Calculations on a neutral Al interstitial in In2Ga3Al2Sb7 (Imm2) (28-atom cell, from the pure elements) with rev-vdW-DF2 (remark: doubtful: it includes the strain energy of another functional's geometry) yield a defect formation energy of 1.80 eV. Calculations on neutral V_Ge in Ru2ScGe2 (I4/mmm) (25-site supercell, all Δμ = 0 relative to the elemental phases) with HSE06 hybrid DFT (remark: doubtful: it includes the strain energy of another functional's geometry) yield a defect formation energy of 3.09 eV. Calculations on neutral Xe_i in FeMgCs2C6N6 (Fm-3m) (32-site supercell, all Δμ = 0 relative to the elemental phases) with PET-OMat-S (machine-learned potential) yield a defect formation energy of 3.22 eV. With MACE-MPA-0 (machine-learned potential), we obtain for neutral Rh_i in GaRhMg2 (P63/mmc) (32-site supercell, all Δμ = 0 relative to the elemental phases) a defect formation energy of -1.08 eV. With SevenNet-l3i5 (machine-learned potential), we obtain for neutral Sb_P in Ga2In2PSb3 (Amm2) (32-site supercell, all Δμ = 0 relative to the elemental phases) a defect formation energy of 0.12 eV. With MACE-MPA-0 (machine-learned potential), we obtain for a neutral Ta vacancy in TaRhCuGa (F-43m) (32-atom cell, from the pure elements) a defect formation energy of -0.60 eV. With MS-B86bl, we obtain for neutral V_S in Na6S2O9 (I4/mmm) (34-site supercell, all Δμ = 0 relative to the elemental phases) (remark: doubtful: it includes the strain energy of another functional's geometry) a defect formation energy of 13.14 eV. With r2SCAN-L, we obtain for neutral V_Ru (8-fold site) in Ru2TaTi (Cmmm) (24-site supercell, all Δμ = 0 relative to the elemental phases) (remark: doubtful: it includes the strain energy of another functional's geometry) a defect formation energy of 1.61 eV. Calculations on a neutral Al vacancy in Pd3Au2Al (C2/m) (36-atom cell, from the pure elements) with DFT (PBEsol) yield a defect formation energy of 3.34 eV. Calculations on neutral V_Cu in Cu2BeCl4 (I-42m) (35-site supercell, all Δμ = 0 relative to the elemental phases) with PBEsol+D3(BJ) (remark: doubtful: it includes the strain energy of another functional's geometry) yield a defect formation energy of -0.26 eV. Calculations on neutral Ga_Cu (site 1 of 4) in GaCu4Te5 (Cm) (30-site supercell, all Δμ = 0 relative to the elemental phases) with DFT (PBEsol) yield a defect formation energy of -0.70 eV. Calculations on a neutral Zr vacancy in Zr4MoIr3 (I4/mmm) (32-atom cell, from the pure elements) with r2SCAN meta-GGA (remark: doubtful) yield a defect formation energy of 3.83 eV.